When a surface Ru atom (bonded to O and 9 Ru, and to F of the adsorbate; 1.2 Å below the adsorbate-free surface's top heavy atom; one of 3 alike) beside reacted NF3 (split into FN (on Ru) and 2 × F (on Ru)) on (2×2)-O/Ru(0001) (0.25 ML, hcp hollow) (θ = 0.99 nm⁻²) is calculated with RPBE ΔSCF on r2SCAN+rVV10 geometries (remark: its lab check passed, but had no case like this; other products may be lower), the E$_{B}$(Ru 3d5/2) (E$_{F}$ = 0, calibrated to one experimental line) is 280.23 eV and the binding energy offset of the ruthenium 3d5/2 photoemission peak from the substrate's own peak is 0.23 eV.